Computed values

According to PBE+D3(BJ), the neutral Ta$_{i}$ defect in hexagonal ordered Ta$_{0.5}$Nb$_{0.5}$WSe$_{4}$ in P-6m2, no. 187 (36-atom cell) has a density of states N(E) averaged over approximately E$_{F}$ ± 0.4 eV of 0.397 states/eV per atom. According to DFT (r2SCAN), ScGaAlN3 in Imm2 has a theoretical band gap E$_{g}$ of 2.11 eV. At the DFT-PBE level, the ε-FeSi (001) surface in P2$_{1}$3, no. 198 (6.6 Å film) (remark: doubtful: it includes the strain energy of another functional's geometry) shows a surface energy γ of 2.35 J m⁻². At the DFT-PBEsol level, the orthorhombic BaSbBr (010) surface in Fdd2, no. 43 (10.2 Å film) shows an ionization potential (IP) of 3.59 eV. According to DFT-PBE, tetragonal Sc$_{3}$P$_{2}$ in P4/m, no. 83 has a density of states N(E) averaged over approximately E$_{F}$ ± 0.4 eV of 0.842 states/eV per atom. At the DFT-PBEsol level, the orthorhombic NbWMo$_{2}$ (010) surface in Cmmm, no. 65 (6.7 Å film) shows a mean distance to the closest neighbouring atom of 2.690 Å, a film thickness measured between the outermost atomic centers of 4.646 Å and a minimum interatomic distance of 2.659 Å. At the DFT-PBE level, the neutral Si$_{Ge}$ defect (site 2 of 2) in monoclinic SnZrGe$_{2}$Si$_{2}$N$_{8}$ in Pm, no. 6 (28-atom cell) shows an average outward relaxation of the first-neighbor shell around the defect of -0.088 Å and a maximum displacement of a host atom from its unrelaxed position of 0.114 Å. According to MACE-MPA-0+D3(BJ) (machine-learned potential), orthorhombic ordered Na$_{0.5}$Li$_{0.5}$CuHf$_{2}$Se$_{5}$ in Amm2, no. 38 has an average volume per atom of 21.6 Å³ per atom. At the DFT-PBE level, the Br$_{Se}$ defect in monoclinic ordered InSe$_{0.25}$S$_{0.75}$ in Pm, no. 6 (1 in 4) shows a theoretical energy gap between occupied and unoccupied states of 0.000 eV. At the MACE-MPA-0 (machine-learned potential) level, a neutral P vacancy (next to 6 Os and 3 Ti) in TiOsP in P31m (27-atom cell, from the pure elements) shows a defect formation enthalpy ΔH$_{f}$ of 2.28 eV. At the DFT-PBEsol level, the tetragonal CsFe$_{2}$As$_{2}$ (101) surface in I4/mmm, no. 139 (7.2 Å film) shows a magnetic moment per atom of 0.62 μB/atom. According to hybrid DFT (HSE06), the wurtzite CuCl (11-20) surface (7.7 Å film) has a theoretical minimum direct band gap of 3.116 eV. In experiments on bulk CuCl (F-43m), the band gap is 3.4 eV (direct). According to DFT-PBE, the orthorhombic Ir$_{2}$Pd$_{3}$ (001) surface in Immm, no. 71 (6.8 Å film) (remark: doubtful: it includes the strain energy of another functional's geometry) has a surface energy γ of 1.74 J m⁻². At the hybrid DFT (HSE06) level, Pb2SnSeTe2 in P-3m1 shows a theoretical minimum direct band gap of 0.778 eV. At the DFT (LDA) level, the neutral V$_{I}$ defect (next to 3 Pb) in trigonal MgPbI$_{4}$ in P-3m1, no. 164 (24-atom cell) shows a theoretical largest gap near E$_{F}$ of 1.381 eV and a theoretical energy gap between occupied and unoccupied states of 0.127 eV. At the PBE+D3(BJ) level, trigonal ordered Mo$_{0.5}$W$_{0.5}$SSe in P3m1, no. 156 shows an a-axis lattice constant of 3.214 Å and a lattice parameter c of 12.45 Å. At the optB88-vdW level, monoclinic ScYO$_{3}$ in C2/m, no. 12 shows a theoretical band gap E$_{g}$ of 3.78 eV. As measured, ScYO3 (amorphous) has a band gap of 6.0 eV (film). According to DFT-PBE, tetragonal NbC in I4/mmm, no. 139 (under +0.75% of biaxial strain in the (001) plane) has a density of states N(E) averaged over approximately E$_{F}$ ± 0.4 eV of 0.379 states/eV per atom. At the r2SCAN+SOC level, the (11-20) surface of Li4MgHg2Ge in R3m (11.4 Å film) shows a density of states N(E) averaged over approximately E$_{F}$ ± 0.2 eV of 0.256 states/eV per atom. According to PET-MAD-S 1.6 (machine-learned potential), the cubic ScB$_{12}$ (001) surface in Fm-3m, no. 225 (11.1 Å film) has a surface energy γ of 3.79 J m⁻². According to DFT-PBE, the neutral V$_{As}$ defect in ThCr2Si2-type BaPd$_{2}$As$_{2}$ (25-atom cell, from the pure elements) has a defect formation enthalpy ΔH$_{f}$ of 0.87 eV. According to DFT (r2SCAN), a freestanding sheet of ordered GeI$_{1.25}$Br$_{0.75}$ has a theoretical band gap E$_{g}$ of 2.31 eV. According to DFT (r2SCAN), ε-In$_{2}$S$_{3}$ has a C$_{44}$ of 22.46 GPa, a Poisson's ratio ν$_{H}$ in the Hill approximation of 0.351, a v$_{L}$ (polycrystal) of 4.970 km s⁻¹, a transverse wave speed c$_{T}$ in a polycrystalline solid of 2.384 km s⁻¹ and a Debye temperature from elastic constants of 283.5 K. At the MACE-MPA-0 (machine-learned potential) level, monoclinic Sc$_{3}$InAl$_{2}$N$_{6}$ in Cm, no. 8 shows a formation energy of -1.27 eV atom⁻¹. According to hybrid DFT (HSE06), the c-BP (110) surface (6.4 Å film) has a theoretical band gap E$_{g}$ of 1.36 eV. Experiment gives bulk BP (F-43m) a band gap of 2.0 eV (298 K). According to DFT-PBEsol, monoclinic HfSiO$_{4}$ in P2$_{1}$, no. 4 has a mean separation ⟨d⟩ between hafnium and its 4 closest neighbors of 1.932 Å. At the DFT (r2SCAN) level, the Ti$_{Sc}$ defect (site 1 of 2) in orthorhombic YSc$_{4}$N$_{5}$ in Immm, no. 71 (25% Ti) shows an a-axis lattice constant of 3.181 Å, a b of 4.554 Å, a lattice parameter c of 16.06 Å, an average bond length at the dopant site (6 nearest neighbors) of 2.199 Å and a volumetric strain based on volume per atom of -4.125 %. At the MACE-MPA-0 (machine-learned potential) level, the α-PbO2-type GeO$_{2}$ (100) surface in Pbcn, no. 60 (4.3 Å film) shows a surface energy γ of 1.18 J m⁻². According to RPBE, the Bi$_{Ge}$ defect in monoclinic GeSiN$_{2}$O in Cm, no. 8 (25% Bi) has a theoretical largest gap near E$_{F}$ of 2.425 eV and a theoretical energy gap between occupied and unoccupied states of 0.343 eV. According to DFT-PBEsol, the Cd$_{Ga}$ defect (site 1 of 2) in trigonal In$_{3}$Ga$_{2}$AlP$_{6}$ in P3m1, no. 156 (1 in 6) has an a-axis lattice constant of 4.019 Å, a lattice parameter c of 19.69 Å, an average bond length at the dopant site (4 nearest neighbors) of 2.535 Å and a volumetric strain based on volume per atom of 0.936 %. At the PET-OMAD-S (machine-learned potential) level, trigonal Cd$_{6}$SeS$_{5}$ in P31m, no. 157 shows an average volume per atom of 25.3 Å³ per atom. According to DFT-PBEsol, γ′-Ni$_{3}$Al in Pm-3m, no. 221 has an a-axis lattice constant of 3.524 Å, a density ρ of 7.708 g cm⁻³, a mean distance to the closest neighbouring atom of 2.492 Å and a minimum interatomic distance of 2.492 Å. Measurements on it find a = 3.567 Å (L12, polycrystal, X-ray diffraction) and a density of 7.5 g/cm³.